{"compound": "alpha-Al2O3", "space_group": "R-3c", "system": "Ga on Al's site next to Si on Al's site, charge -1, atom: Si with 6 O at 1.79 to 1.86 Å, part of the defect", "method": "DFT (r2SCAN)", "net Bader charge on Si in the ground state [e]": 3.24}